First-principles data

| Crystal | Symmetry | System | Method | Remark | Result | expt. |
|---|---|---|---|---|---|---|
| MnSe | I4̄m2 | +2% (110) biaxial strain | HSE | - | calculated bandgap 2.66 eV | unstrained MnSe (NaCl type, Fm-3m): band gap 2.5 eV |
| tetragonal SiS₂ | I4̄2d | -0.75% (001) biaxial strain | DFT-LDA | - | low-frequency dielectric constant 8.2 | - |
| HgZn₅S₆ | P3m1 | - | MS2 | doubtful: it includes the strain energy of another functional's geometry | ΔEf -0.68 eV/atom | - |
| AlGaAs₂ | P1 | - | GGA-PBEsol | - | relative energy vs. P3m1 ordering 0.510 meV atom⁻¹ | - |
| Sr₃Fe₂O₅ | Immm | -1% (001) biaxial strain | DFT-LDA | doubtful | net magnetization 0.50 μ_B/atom | - |
| orthorhombic NiSi | Pnma | +2.4% strain along the [001] axis, no transverse cell relaxation | GFN1-xTB (tight binding) | doubtful: it relaxed to a cell whose proportions differ from the given one's by over 8% | E_strained − E_unstrained 3.474 meV atom⁻¹; axial stress under uniaxial loading (tensile positive) 2.634 GPa | - |
| HfGeO₄ | P4̄m2 | using the HfTiO₄ cell parameters | HSE | - | calculated smallest direct gap 2.310 eV | - |
| KLaTi₂O₆ | P4/mmm | shear strain of +1.2% between the [100] and [001] directions | GGA-PBEsol | doubtful | conduction-band effective mass 0.60 m0 | - |
| alpha-GeTe | R3m | - | GGA-PBEsol | - | calculated smallest direct gap 0.527 eV | - |
| GeTiO₄ | P3̄m1 | - | MACE-MPA-0 (machine-learned potential) | - | volume per atom 23.1 A^3/atom | - |
| rock-salt HfN | Fm-3m | - | GGA-PBEsol | without LO-TO splitting | highest phonon wavenumber at q = 0 (without LO–TO splitting) 511 cm-1 | - |
| Bi₃Se₄Br | C2/m | - | GGA-PBEsol | - | conduction-band effective mass 0.39 m0 | - |